Calculated properties

At the OFR2 level, NiGe in P4/nmm (on the lattice of NiSi) shows a DOS within ~0.2 eV of E_F of 0.270 states/eV per atom and an average v_F of 6.437 10⁵ m/s.

At the optB86b-vdW level, ordered Sr0.5Ca0.5Zn2Bi2 in C2/m (remark: doubtful: it includes the strain energy of another functional's geometry) shows a ΔH_f of -0.3 eV/atom.

According to LC-ωPBE, H6IrLiPb in F-43m has a computed lowest direct bandgap of 7.468 eV.

According to HISS, alpha-yttrium dicarbide (-1% uniaxial strain along [110]) (remark: without LO-TO splitting) has a top zone-centre optical mode of 1779 1/cm.

According to rVV10, C2H6Zn in P21/c (remark: without LO-TO splitting) has a top zone-centre optical mode of 3026 1/cm.

According to HSE06, hcp Ru in P63/mmc (-1.5% uniaxial strain along [0001]) has a DOS within ~0.2 eV of E_F of 0.611 states/eV per atom, an average v_F of 8.303 10⁵ m/s and a uniaxial stress (tension positive) of -10.73 GPa.

According to r²SCAN+D3(BJ), HRhS2 in Pmn21 (-2% biaxial strain in the (010) plane) has a volume per atom of 15 Å³ per atom.

At the SevenNet-l3i5 (machine-learned potential) level, ordered CsCo2Se1.5S0.5 in Amm2 shows a ΔH_f of -0.5 eV/atom.